DFT results

HSE06 predicts that CsCoRuCl6 (C2) has a calculated band gap of 2.1 eV.
r²SCAN gives LaCoRuSi2 (I-4m2) a calculated band gap of 0.0 eV.
HSE06 gives Y8ZnSe4S3 (R-3m) a calculated band gap of 0.0 eV.
HSE06 predicts that KLiMnSe2 (I-4m2) has a calculated band gap of 3.0 eV.
HSE06 predicts that SrCoF4 (I4/mcm) has a calculated band gap of 5.0 eV.
r2SCAN+rVV10 predicts that C20H30Cl2O2P2Pt (P-1) has a calculated band gap of 3.2 eV.
HSE06 gives Cs3SrHg2F9 (P-3m1) a calculated band gap of 4.0 eV.
HSE06 gives SrMg14CoO16 (Pmmm) a calculated band gap of 4.5 eV.
HSE06 predicts that Rb2TlAlO4 (I-4) has a calculated band gap of 3.3 eV.
HSE06 gives KSrF3 (Pnma) a calculated band gap of 8.5 eV.
HSE06 gives C16H11Cl2NOS (P-1) a calculated band gap of 3.7 eV.
HSE06 predicts that Ca3Cd3PdO8 (R-3m) has a calculated band gap of 3.1 eV.
r²SCAN predicts that Mn2Ni3Pt2 (C2/m) has a calculated band gap of 0.0 eV.
HSE06 predicts that FePt2Zn (P4/mmm) has a calculated band gap of 0.0 eV.
r2SCAN+rVV10 predicts that Eu2TeI2 (P-3m1) has a calculated band gap of 0.3 eV.
HSE06 predicts that C8H8ClNO2 (P21) has a calculated band gap of 3.4 eV.